Simulation summary

formula & space group & case & method & remark & result & experiment \\
\hline
ZnAl$_2$SnO$_6$ (zinc aluminum tin oxide) & R3 & - & PBEsol+D3(BJ) & - & computed widest gap near the Fermi level 2.684 eV; computed gap between filled and empty levels 2.684 eV & - \\
Rb2CuBr3 & Pnma & - & DFT-LDA & - & computed widest gap near the Fermi level 2.011 eV; computed gap between filled and empty levels 2.011 eV & - \\
FrTe (francium telluride) & Pbam & antimony substituting for tellurium, 1 of 16 replaced & sX-LDA & - & computed widest gap near the Fermi level 0.437 eV; computed gap between filled and empty levels 0.437 eV; net spin moment of the cell 1 μB; largest spin moment on one atom 0.503 μB & - \\
Cs$_2$ZnPo$_2$ & C2/c & aluminum substituting for zinc, 1 of 6 replaced & HISS & - & computed widest gap near the Fermi level 2.023 eV; computed gap between filled and empty levels 0.000 eV & - \\
InGa$_5$Al$_2$N$_8$ (indium gallium aluminum nitride) & C222 & - & GW (G0W0@r2SCAN) & - & computed widest gap near the Fermi level 3.164 eV; computed gap between filled and empty levels 3.164 eV & - \\
majindeite (Mg$_2$Mo$_3$O$_8$) & - & - & RS-DDH & doubtful: a label or description may not fit the structure that was computed & computed widest gap near the Fermi level 1.915 eV; computed gap between filled and empty levels 1.915 eV & - \\
Sn2CN2O & Pccn & - & r2SCAN+rVV10 & - & computed widest gap near the Fermi level 1.550 eV; computed gap between filled and empty levels 1.550 eV & - \\
Al$_4$PAsSb$_2$ & Pmm2 & - & DD-RSH-CAM & - & computed widest gap near the Fermi level 1.210 eV; computed gap between filled and empty levels 1.210 eV & - \\
NaLuRuH$_6$ (sodium lutetium ruthenium hydride) & F$\bar{4}$3m & neutral lutetium monovacancy, cell size N$_{atoms}$ = 36 & MS-PBEl & - & computed widest gap near the Fermi level 1.725 eV; computed gap between filled and empty levels 0.364 eV & - \\
GaBP2 & Pmc21 & Sb substituting for P (site 2 of 2), 1 in 16 & DSH+SOC & - & computed widest gap near the Fermi level 0.853 eV; computed gap between filled and empty levels 0.853 eV & - \\
CdHgSeTe & R3m & lithium substituting for cadmium, with 14.3% lithium & hybrid DFT (HSE06) & - & computed widest gap near the Fermi level 0.221 eV; computed gap between filled and empty levels 0.000 eV & - \\
stannite-type Ag$_2$ZnSnS$_4$ & - & silicon substituting for tin, 1 of 4 replaced & DFT (r2SCAN) & - & computed widest gap near the Fermi level 0.906 eV; computed gap between filled and empty levels 0.906 eV & - \\
chalcopyrite AgGaS$_2$ & - & boron substituting for gallium, 1 of 8 replaced & DFT (r2SCAN) & - & computed widest gap near the Fermi level 1.739 eV; computed gap between filled and empty levels 1.739 eV & undoped AgGaS2 (chalcopyrite, I-42d): band gap = 2.7 eV (298 K) \\
ordered MoS$_{0.5}$Se$_{1.5}$ & Pmm2 & neutral sulfur monovacancy, cell size N$_{atoms}$ = 48 & GW (G0W0@r2SCAN) & - & computed widest gap near the Fermi level 0.732 eV; computed gap between filled and empty levels 0.732 eV & - \\
BeHg$_3$S$_4$ (beryllium mercury sulfide) & P1 & indium substituting for mercury (site 3 of 3), 1 of 12 replaced & hybrid DFT (HSE06) & - & computed widest gap near the Fermi level 1.149 eV; computed gap between filled and empty levels 0.000 eV & - \\
delta-SrSiO$_3$ & - & - & hybrid DFT (HSE06) & - & computed widest gap near the Fermi level 6.170 eV; computed gap between filled and empty levels 6.170 eV & - \\
MgCdZn$_5$O$_7$ (magnesium cadmium zinc oxide) & R3m & neutral oxygen monovacancy (site 2 of 7), cell size N$_{atoms}$ = 42 & N12-SX & - & computed widest gap near the Fermi level 1.515 eV; computed gap between filled and empty levels 1.515 eV & - \\
HfZrSnS$_6$ (hafnium zirconium tin sulfide) & - & titanium substituting for tin in a sheet, 1 of 4 replaced & DFT (r2SCAN) & - & computed widest gap near the Fermi level 1.089 eV; computed gap between filled and empty levels 1.089 eV & - \\
ordered Ga$_{0.25}$Al$_{0.75}$As & I$\bar{4}$2m & cadmium substituting for aluminum (site 1 of 2), 1 of 12 replaced & DFT (r2SCAN) & - & computed widest gap near the Fermi level 1.594 eV; computed gap between filled and empty levels 0.000 eV & undoped Ga0.25Al0.75As (alloy, F-43m): band gap = 2.0 eV (300 K, indirect, Schottky barrier photoresponse) \\
ScGeNbO$_6$ & P4$_2$nm & neutral oxygen monovacancy (site 3 of 3), cell size N$_{atoms}$ = 36 & hybrid DFT (HSE06) & - & computed widest gap near the Fermi level 2.813 eV; computed gap between filled and empty levels 2.813 eV & - \\
SrSbO$_2$Cl & Cmcm & neutral antimony monovacancy, cell size N$_{atoms}$ = 30 & DD-r2SCANH & - & computed widest gap near the Fermi level 2.788 eV; computed gap between filled and empty levels 0.499 eV; net spin moment of the cell 1 μB; largest spin moment on one atom 0.209 μB & - \\
In7N2P3As2 & Cm & - & B3LYP & - & computed widest gap near the Fermi level 0.545 eV; computed gap between filled and empty levels 0.545 eV & - \\
MgZn$_2$S$_3$ (magnesium zinc sulfide) & I$\bar{4}$m2 & arsenic substituting for sulfur (next to 4 Zn), with 3.7% arsenic & revPBE0 & - & computed widest gap near the Fermi level 1.963 eV; computed gap between filled and empty levels 1.380 eV; net spin moment of the cell 1 μB; largest spin moment on one atom 0.312 μB & - \\
Ga$_4$Al$_3$As$_4$Sb$_3$ & P1 & carbon substituting for arsenic (site 3 of 4), 1 of 8 replaced & hybrid DFT (HSE06) & - & computed widest gap near the Fermi level 0.738 eV; computed gap between filled and empty levels 0.000 eV & - \\
PbSnTe$_2$ (lead tin telluride) & R3m & neutral tin-on-lead antisite, cell size N$_{atoms}$ = 28 & hybrid DFT (HSE06) & - & computed widest gap near the Fermi level 0.787 eV; computed gap between filled and empty levels 0.787 eV & - \\
In3Al3PAs5 & R3 & - & r2SCANh & - & computed widest gap near the Fermi level 1.783 eV; computed gap between filled and empty levels 1.783 eV & - \\
CdZn$_2$STe$_2$ & P3m1 & neutral cadmium monovacancy, cell size N$_{atoms}$ = 24 & PBEsol+D3(BJ) & - & computed widest gap near the Fermi level 1.200 eV; computed gap between filled and empty levels 0.000 eV & - \\
Fr2Tl3I5 & C2/m & neutral Tl vacancy (6-fold site), 30-atom cell & hybrid DFT (HSE06) & - & computed widest gap near the Fermi level 3.410 eV; computed gap between filled and empty levels 0.000 eV & - \\
Sn2SSe3 & P3m1 & - & HSE06+D3(BJ) & - & computed widest gap near the Fermi level 1.252 eV; computed gap between filled and empty levels 1.252 eV & - \\
SnGe2Si9 & R3 & - & MS1 & - & computed widest gap near the Fermi level 0.898 eV; computed gap between filled and empty levels 0.898 eV & - \\
AgAuCl$_4$ (silver gold chloride) & - & neutral chlorine-on-gold antisite in a sheet, cell size N$_{atoms}$ = 36 & hybrid DFT (HSE06) & - & computed widest gap near the Fermi level 2.444 eV; computed gap between filled and empty levels 2.444 eV & - \\
ordered Hf$_{0.75}$Zr$_{0.25}$O$_2$ & Pm & neutral zirconium monovacancy, cell size N$_{atoms}$ = 48 & DFT (r2SCAN) & doubtful & computed widest gap near the Fermi level 2.799 eV & - \\